* 4H-SiC (space group P63mc), Nb on Si's site, 4H polytype, charge -1, spin 1, on the quasi-cubic site of Si, about C3v symmetry, nucleus: Si with 4 C at 1.85 to 1.91 Å, 3.3 Å from the atom with the most spin, mean of 3 alike: HSE06 (remark: the isotropic part lacks core polarization) isotropic ²⁹Si hyperfine coupling a -22.8 MHz, axial ²⁹Si hyperfine coupling b (A∥ = a + 2b) -0.75 MHz
* Si, defect pair of Se at a substitutional site and Bi at a substitutional site, charge 0, spin 1/2, about C3v symmetry, nucleus: Si with 4 Si at 2.36 to 2.37 Å, 5.81 Å from the atom with the most spin, mean of 6 alike: PBEsol on HSE06 geometries (remark: probably depends on the cell's size; the isotropic part lacks core polarization) isotropic ²⁹Si hyperfine coupling a -19.9 MHz, axial ²⁹Si hyperfine coupling b (A∥ = a + 2b) -0.33 MHz